First-principles data

compound	symmetry	system	method	remark	result
2H-WSe₂	P6₃/mmc, no. 194	N-N pair (N_Se–N_Se), 2H polytype, at the measured lattice, charge 0, atom: W with 2 N at 2.00 Å and 4 Se at 2.56 to 2.59 Å, 2.0 Å from the defect	r2SCAN ΔSCF	such values missed their lab check, which had only other elements	E_B(W 4f) − E_B(W 4f, perfect crystal) 0.37 eV; initial-state contribution to the W 4f core-level shift relative to the perfect crystal 0.34 eV; screening contribution to the W 4f binding-energy shift with respect to the pristine crystal 0.03 eV
polar orthorhombic (Pca21) HfO2 with In on 12.5% of the cation sites and Nb on 12.5% of the cation sites	-	stress-free, one quasi-random Hf24In4Nb4O64 cell, uniform polarization reversal with oxygen crossing the cation planes, through Pbcm	PBEsol	the same calculation in r2SCAN+rVV10 missed its lab check; real films switch at far lower fields	homogeneous-switching coercive field from the path's steepest slope, forward 18.0 MV/cm; intrinsic coercive field from max. dE/dP along the path, backward switching 16.5 MV/cm
the reaction HCOOH* → HCO* + OH* on Ru(0001) precovered with 1.3 (EtCp) per nm²	-	1.59 nm² cell	rev-vdW-DF2	this method missed its lab check on clean surfaces' barriers; an adsorbed state may be short-lived	activation energy of the reverse reaction from the separately adsorbed products 0.82 eV
hydroxylated m-ZrO₂(1̄11) with 4.5 bridging OH/nm²	-	reaction C2H3O2* + H2O → AcOH + OH* at a full inhibitor layer of acetic acid (bound by AcOH + OH* → C2H3O2* + H2O; 4.5 per nm²), supercell area of 1.33 nm²	HSE06-D3(BJ)//r2SCAN+rVV10	r2SCAN+rVV10 missed its lab check on layers' densities and losses; a higher saddle may lie on the way; the saddle may be that of another motion	activation barrier from the adsorbed state 1.39 eV; transition-state level, with the zero of energy at the separated reactants 0.26 eV
Pt diffusion along the Σ9 (221)[1-10] symmetric tilt grain boundary in fcc Cu	-	-	r²SCAN	this method missed its lab check; may depend on the cell's width	energy barrier for Pt interstitial or interstitialcy migration along [114̄] 0.97 eV
low-density a-InGaZnO₄ model with ρ = 5.24 g·cm⁻³	-	O atom (bonded to 3 In and 1 Zn; 3.68 Å from the defect) at an O vacancy (charge 0; the missing O was bonded to 1 In, 1 Ga and 1 Zn; nearest metals Ga at 1.5 Å, In at 1.9 Å, Zn at 3.0 Å, Zn at 3.4 Å and Zn at 3.7 Å)	r²SCAN	such values missed their lab check; a learned potential made the glass	¹⁷O quadrupolar coupling constant C_Q 3.67 MHz; EFG tensor asymmetry 0.34
gaseous Ir(PF3)4	-	name: tetrakis(trifluorophosphine)iridium	ωB97X-D3(BJ)	-	Ir Hirshfeld charge -0.24 e; Hirshfeld charge on each trifluorophosphine ligand 0.06 e; Hirshfeld atomic spin population of iridium 0.42; Hirshfeld spin population on each trifluorophosphine ligand 0.14
gaseous La(NH2)3⁺	-	doublet, cation of: triamidolanthanum	ωB97X-D3(BJ)	-	La Hirshfeld charge 1.24 e; minimum Hirshfeld fragment charge q(NH₂) of one amido ligand -0.21 e; most positive Hirshfeld partial charge on a single amido (NH₂) ligand -0.01 e; Hirshfeld atomic spin population of lanthanum -0.02; lowest Hirshfeld spin population of any NH2 ligand 0.00; highest Hirshfeld fragment spin population among the amido ligands 0.52
N vacancy in the near-interface region of a SiO₂/Si₃N₄ heterostructure	-	1.1 Å from interface 1 in a-SiO₂, coordinated by 3 Si	HSE06	one site in one model	net spin magnetic moment in charge state 0 1 μ_B; shortest Si–Si internuclear distance across the vacancy with defect charge q = 0 2.36 Å; max. Hirshfeld spin per atom (Si, q = 0) 0.54 μ_B
isolated P⁰–Nb⁰ atom pair	-	lowest-lying state found, measured from the free-atom dissociation limit	scalar-relativistic ωB97M-V	not checked against measurements	interatomic potential at 1.1 Å 69.77 eV; interatomic potential at 1.2 Å 43.68 eV; interatomic potential at 1.3 Å 27.15 eV; interatomic potential at 1.4 Å 16.42 eV; interatomic potential at 1.5 Å 8.861 eV; interatomic potential at 1.6 Å 3.794 eV
gas-phase reaction SiI3N(C(CH3)(NCH3))(CH3) → CH3NC(CH3)NCH2 + SiHI3	-	-	RPBE//PBE0-D3(BJ)	not checked against measurements	ΔH_298K of reaction 141.3 kJ mol⁻¹
isolated Ar⁰–Xe⁰ atom pair	-	lowest-lying state found, measured from the free-atom dissociation limit	scalar-relativistic Hartree-Fock	the same calculation in r2SCAN missed its lab check on noble gases' repulsion below 80 eV	interatomic potential at 3.25 Å 0.245 eV; interatomic potential at 3.5 Å 0.111 eV; interatomic potential at 3.75 Å 0.049 eV